Computed values

Crystal	Symmetry	Case	Functional	Electronic DOS in a window of about ±0.4 eV centered on the Fermi energy [states/eV per atom]	Largest local magnetic moment (spin contribution) [μ_B]	Strain-induced change in total energy [meV/atom]	Average in-plane stress (tensile positive) [GPa]
trigonal CrHfAs2	P-3m1, trigonal	-2% equibiaxial strain in (0001)	N12	0.632	2.228	7.114	-3.241